Calculated properties

Q: What does PET-OMat-S (machine-learned potential) give for cubic Fe13Ge3 (space group Pm-3m) (+1.5% uniaxial deformation along [111])?
A: The V/N is 11.8 Å³/atom.

Task: estimate the DFT-r2SCAN result for MgIn2HfO6 (space group R-3) (-1% uniaxial strain along [1-100]).
Answer: V/N 12.3 Å³/atom

Q: What does DFT-PBEsol give for rhombohedral InGa2BSb4 (space group R3m) (at a pressure of 4 GPa)?
A: The V/N is 25.5 Å³/atom.

Task: estimate the N12 result for orthorhombic FePtNi2Si5 (space group Imm2).
Answer: V/N 13.2 Å³/atom